First-principles data

formula, space group, system, functional, remark, formation enthalpy [eV per atom], experiment
monoclinic VSnS4, "C2/m, #12", "atomically thin sheet, 1 layer", DFT-LDA, doubtful: it includes the strain energy of another functional's geometry, -0.6, -
monoclinic HfZr3Ir4Ni4, "Cm, #8", -, PET-OMat-S (machine-learned potential), -, -0.7, -
orthorhombic Rh2Si, "Pnma, #62", -, GGA-PBEsol, -, -0.8, -
rhombohedral CuIrS2, "R-3m, #166", -, HSE, doubtful: it includes the strain energy of another functional's geometry, -0.5, -
cubic IrRhZnSn, "F-43m, #216", -, r²SCAN, -, -0.3, -
PtPdTe3Se, P3m1, -, HSE06+D3(BJ), doubtful: it includes the strain energy of another functional's geometry, -0.4, -
Ba2H2BrCl3, Pm, -, PET-MAD-S 1.6 (machine-learned potential), -, -2.2, -
monoclinic AsPSe3, "C2/m, #12", -, rev-vdW-DF2, -, 0.0, -
hexagonal BaNi3Zn2, "P6/mmm, #191", -, GGA-PBEsol, -, -0.1, -
monoclinic In3Ga3P2As4, "Pm, #6", -, DFT-LDA, doubtful: it includes the strain energy of another functional's geometry, -0.3, -
cubic KRbU2O6, "Fm-3m, #225", -, GGA-PBEsol, -, -2.9, -
rhombohedral Al4ZrTi2O12, "R-3, #148", -, GGA-PBEsol, -, -3.1, -
tetragonal cadmium sulfide, "P4_2/mnm, #136", -, optB88-vdW, doubtful: it includes the strain energy of another functional's geometry, -0.7, "CdS (α (hexagonal), P63mc): formation enthalpy -162 kJ/mol (298 K)"
HfZrPd12In2, I4/mmm, -, r²SCAN, -, -0.7, -
orthorhombic In4S2SeTe3, "Imm2, #44", -, GGA-PBEsol, -, -0.2, -
LaCrCl5F, I4mm, -, r²SCAN, -, -2.3, -
monoclinic Na2Pb2S3, "C2/m, #12", -, MACE-MPA-0 (machine-learned potential), -, -0.8, -
monoclinic Sr6As3P, "Cm, #8", -, PET-OMAD-S (machine-learned potential), -, -1.1, -
Y2ScIn2, P4/mbm, -, BEEF-vdW, doubtful: it includes the strain energy of another functional's geometry, -0.4, -
tetragonal ZrPdAg, "I4mm, #107", -, MACE-MPA-0 (machine-learned potential), -, -0.5, -
orthorhombic LuCoH3, "Cmcm, #63", -, r²SCAN, -, -0.5, -
Mg2Cd2HgSeTe4, Cm, -, LAK, doubtful: it includes the strain energy of another functional's geometry, -0.7, -
trigonal Co5Ag2Cu, "P3m1, #156", -, HSE, doubtful, 0.1, -
monoclinic CoNiInSb, "P2_1, #4", -, DFT-LDA, doubtful: it includes the strain energy of another functional's geometry, 0.0, -